Calculated properties

r2SCAN+U run on Ca1 Co1 Ge2 O6 [C2/c] finished: highest mode slope = 3.3 cm-1/GPa, highest mode Gruneisen parameter = 0.41, least Gruneisen parameter of modes from 50 cm-1 = 0.0, bulk modulus = 105 GPa
r²SCAN run on Ga8BiAs7 [F-43m] finished: mean phonon frequency = 171 cm-1, Debye temperature of the mean phonon frequency = 328 K, widest phonon gap = 0 cm-1, zero point energy = 31.8 meV/atom, isochoric specific heat at 298 K = 0.289 J/(g K)
r²SCAN run on Ca1 La1 Mg1 O6 Ta1 [Pc] finished: strongest infrared line = 353 cm-1, strongest infrared line's intensity = 681 km/mol, total infrared intensity = 9642 km/mol, highest polar longitudinal frequency = 777 cm-1
r²SCAN run on SrRuO3 (strontium ruthenium oxide) [P2_1/m], T/K = 300 finished: median speed (heat carriers along the worst direction) = 2.0 km/s, median lifetime (heat carriers along the worst direction) = 14 ps
HSE06 + SOC run on Hf2RuPdSb2 (hafnium ruthenium palladium antimonide) [I-42d] finished: undoped conductivity over relaxation time (a, 600 K) = 0.00017 ×10¹⁸ per Ω m s, undoped conductivity over relaxation time (a, 900 K) = 0.012 ×10¹⁸ per Ω m s, undoped conductivity over relaxation time (c, 600 K) = 0.00014 ×10¹⁸ per Ω m s, undoped conductivity over relaxation time (c, 900 K) = 0.0097 ×10¹⁸ per Ω m s
HSE06 + SOC run on NaZn4As3 (sodium zinc arsenide) [R-3m] finished: undoped Seebeck coefficient (a, 600 K) = -235 μV/K, undoped Seebeck coefficient (a, 900 K) = -221 μV/K, undoped Seebeck coefficient (c, 600 K) = -543 μV/K, undoped Seebeck coefficient (c, 900 K) = -395 μV/K
r²SCAN run on BaAu [Pnma] finished: electron phonon coupling lambda = 0.36, three lowest branches share of lambda = 21 %, superconducting temperature = 0.00 K, superconducting temperature anisotropic = 0.00 K, Sommerfeld coefficient with phonon enhancement = 4.2 mJ/(K² mol of formula units), states of both spins at Fermi level = 0.66 per eV per atom
r²SCAN run on CaAgTeF [P4/nmm] finished: rms displacement at 298 K (Ag, c) = 0.142 Å, rms displacement at 298 K (Ag, perpendicular to c) = 0.136 Å, rms displacement at 298 K (Ca, c) = 0.119 Å, rms displacement at 298 K (Ca, perpendicular to c) = 0.103 Å, rms displacement at 298 K (Te, c) = 0.100 Å, rms displacement at 298 K (Te, perpendicular to c) = 0.104 Å